{"compound": "tetragonal Cu1 Mo1 O4", "space_group": "P4_2/m", "method": "r2SCAN+U", "maximum atomic magnetic moment μ_max [μ_B]": 0.68, "magnetic polarization J [T]": 0.00, "energy advantage of parallel spin alignment over the best alternative arrangement [meV per magnetic atom]": -7}
{"compound": "Ti3NbO6", "space_group": "R3", "method": "r²SCAN", "maximum atomic magnetic moment μ_max [μ_B]": 0.51, "magnetic polarization J [T]": 0.11, "absolute value of the spin polarization at E_F [%]": 91, "energy advantage of parallel spin alignment over the best alternative arrangement [meV per magnetic atom]": 13}
{"compound": "triclinic Cu15 Li1 O32 Ta1 Y7", "space_group": "P1", "method": "r2SCAN+U", "remark": "the magnetic order is undecided", "maximum atomic magnetic moment μ_max [μ_B]": 0.64, "magnetic polarization J [T]": 0.16, "energy advantage of parallel spin alignment over the best alternative arrangement [meV per magnetic atom]": 0.0}
{"compound": "orthorhombic O3 Pd2", "space_group": "Cmmm", "method": "r²SCAN", "maximum atomic magnetic moment μ_max [μ_B]": 0.56, "magnetic polarization J [T]": 0.01, "absolute value of the spin polarization at E_F [%]": 12, "energy advantage of parallel spin alignment over the best alternative arrangement [meV per magnetic atom]": -12.8}
{"compound": "YV7S14", "space_group": "P-3", "method": "r²SCAN", "remark": "the magnetic order is undecided", "maximum atomic magnetic moment μ_max [μ_B]": 1.33, "magnetic polarization J [T]": 0.27, "energy advantage of parallel spin alignment over the best alternative arrangement [meV per magnetic atom]": 0.0}
{"compound": "tetragonal Mo1 N6 Ti5", "space_group": "P4/mmm", "method": "r²SCAN", "maximum atomic magnetic moment μ_max [μ_B]": 0.43, "magnetic polarization J [T]": 0.00, "absolute value of the spin polarization at E_F [%]": 0.00, "energy advantage of parallel spin alignment over the best alternative arrangement [meV per magnetic atom]": -13}
{"compound": "orthorhombic Gd1 Rb1 Se3 Zn1", "space_group": "Cmcm", "method": "r2SCAN+rVV10", "maximum atomic magnetic moment μ_max [μ_B]": 6.98, "magnetic polarization J [T]": 0.00, "energy advantage of parallel spin alignment over the best alternative arrangement [meV per magnetic atom]": -2}
{"compound": "monoclinic Li2 Mn2 O7", "space_group": "C2/c", "method": "r2SCAN+rVV10", "remark": "the magnetic order is undecided", "maximum atomic magnetic moment μ_max [μ_B]": 0.74, "magnetic polarization J [T]": 0.17, "energy advantage of parallel spin alignment over the best alternative arrangement [meV per magnetic atom]": 3}